Calculated properties

We ran GGA-PBEsol on the (100) face of B2CLaNi2 (space group I4/mmm, #139) (slab thickness = 7.5 Å) and found that its D(E) averaged from about 0.2 eV below to about 0.2 eV above EF is 0.361 states/eV per atom.
When the (100) face of As2Pd2Sr (space group I4/mmm, #139) (slab thickness = 8.9 Å) is calculated with GGA-PBE, the D(E) averaged from about 0.2 eV below to about 0.2 eV above EF is 0.422 states/eV per atom.
When the (110) surface of Hf2TiC3 (space group I4/mmm) (11.3 Å film) is calculated with GGA-PBEsol, the D(E) averaged from about 0.2 eV below to about 0.2 eV above EF is 0.153 states/eV per atom.
We ran GGA-PBE on the (001) surface of CoB (space group Pnma) (5.9 Å film) and found that its D(E) averaged from about 0.2 eV below to about 0.2 eV above EF is 0.896 states/eV per atom.